DFT results

Si(001)-(2×1):Cl surface, apart from the reacting sites, reaction GeH4(g) → GeH3* + H* (dissociative adsorption) at the two atoms of one dimer (bare Si and bare Si), 2.36 nm² cell by r²SCAN+rVV10 -> d(Ge-Si) of the new bond, product 2.40 Å, d(H-Si) of the new bond, product 1.49 Å